Calculated properties

| Crystal | Space group | Functional | Magnetization M [μB per atom] |
|---|---|---|---|
| Li2CaSiO4 | I-42m | BEEF-vdW | 0.0 |
| cubic Cs2I6NePd | Fm-3m, no. 225 | r2SCAN+rVV10 | 0.0 |